adsorbate-free Ge(100) with buckled Ge-Ge dimers in a p(2×2) arrangement, surface Ge atom (bonded to 3 Ge, and to Si of the adsorbate; 0.3 Å below the adsorbate-free surface's top heavy atom; one of 3 alike) beside the adsorbed product of the step SiCl3* → SiCl2* + Cl* (earlier: Si2Cl6 dissociates at its bond to SiCl3; SiCl3 = trichlorosilyl), adsorption density 0.78 nm⁻² by r2SCAN ΔSCF on r2SCAN+rVV10 geometries (remark: its lab check passed, but had no case like this; a 3p hole stands in for the 3d one; the product may have lower forms) => core-level Ge 3d5/2 binding energy (from the vacuum level of the adsorbate-free surface, calibrated to one measured line) 33.76 eV, core-level Ge 3d5/2 binding-energy shift (relative to the substrate's own line) -0.04 eV, initial-state part of the Ge 3d5/2 shift (relative to the substrate's own line) -0.04 eV, final-state (screening) part of the Ge 3d5/2 shift (relative to the substrate's own line) 0.00 eV
Si0.5Ge0.5(100)-(2×1), with one H on each dimer atom, surface Ge atom (bonded to H and 2 Ge, and to In of the adsorbate; 0.1 Å above the adsorbate-free surface's top heavy atom) beside reacted InCl3 (inserted into a surface Ge-Si bond), coverage 0.82 per nm² by HSE06 ΔSCF on r2SCAN+rVV10 geometries (remark: its lab check passed, but had no case like this; one random arrangement of the alloy; a 3p hole stands in for the 3d one; other products may be lower) => core-level Ge 3d5/2 binding energy (from the vacuum level of the adsorbate-free surface, calibrated to one measured line) 33.85 eV, core-level Ge 3d5/2 binding-energy shift (relative to the substrate's own line) 0.17 eV